Calculated properties

With DFT (PBEsol), we obtain for the A-type gadolinium oxide(0001) surface (thickness t = 11.7 Å) an IP of 5.85 eV. Calculations on the (110) surface of NaH (Fm-3m) (5.1 Å film) with revPBE yield an IP of 3.80 eV. In experiments on GaN (P63mc), the ionisation energy is 7.5 eV (p-type; sum of electron affinity and band gap). Calculations on the zinc-blende gallium nitride(110) surface (No. 216) (thickness t = 7.9 Å) with DFT (PBE) yield an IP of 5.63 eV. Calculations on a sheet of FePTe3 with DFT (PBE) yield an IP of 4.71 eV. Calculations on the ordered Ga₀.₅Al₁.₅O₃(112̄0) surface (No. 148) (thickness t = 9.7 Å) with DFT (r2SCAN) yield an IP of 7.75 eV. With PBE0@PBE, we obtain for a slab cut parallel to the (110) plane of aluminum arsenide (≈8 Å thick, As → Sb substitution at the outermost As sites) an IP of 5.41 eV. Calculations on an isolated sheet of indium monosulfide with DFT (PBEsol) yield an IP of 6.42 eV. With PBEsol+D3, we obtain for the ordered Mg₀.₅Zn₀.₅O(112̄0) surface (No. 156) (thickness t = 6.6 Å) an IP of 5.60 eV. Calculations on an isolated sheet of AsBrSn₂ (No. 31) (1-layer slab) with HSE06@PBE yield an IP of 5.32 eV. With PBE+D3(BJ), we obtain for the (11-20) surface of KSrCO3F (P-6m2) (13.1 Å film) an IP of 5.42 eV. Calculations on an isolated sheet of ordered W₀.₅Mo₀.₅Se₂ (No. 51) (2 layers thick) with PBE0@PBE yield an IP of 5.56 eV. Calculations on the (100) surface of ZrO2 (P42/nmc) (5.4 Å film) with RPBE yield an IP of 4.68 eV.